Calculations on the gas-phase reaction MoOF3 → MoOF2 + F with ωB97M-V//PBE0-D3(BJ) yield a bond strength as the dissociation enthalpy at T = 298 K of 447.8 kJ/mol, a Gibbs free energy of reaction at 298 K and 1 bar of 411 kJ/mol, a Gibbs free energy of reaction at 500 K and 1 bar of 384 kJ/mol and a Gibbs free energy of reaction at 700 K and 1 bar of 357 kJ/mol.